DFT results

| Crystal | Symmetry | System | Functional | Remark | Calculated bandgap [eV] | experiment |
|---|---|---|---|---|---|---|
| orthorhombic cadmium antimonide | Pbca, No. 61 | - | AM05 | doubtful: so small a gap may close between the k-points | 0.06 | band gap 0.46 eV (298 K) |
| rutile titania | P4₂/mnm, No. 136 | - | GW (G₀W₀@LDA) | - | 3.11 | band gap 3.0 eV (rutile, direct) |
| trigonal AlB₂P₃ | P3m1, No. 156 | - | PBEsol | doubtful: the gap is so narrow that the bands may be crossed or inverted | 0.08 | - |
| hexagonal Co₆ZrGe₆ | P6/mmm, No. 191 | ε_biax = +1.5% in the (0001) plane | r2SCAN | - | 0.00 | - |